Calculated properties

BiIn2Se4 (P4/nnc, No. 126), temp. 600 K / r²SCAN+rVV10 / median mean free path (MFP) of heat-conducting phonons 21 nm / median vg (heat carriers) 1.4 km/s / thermal-conductivity-weighted median phonon lifetime 16 ps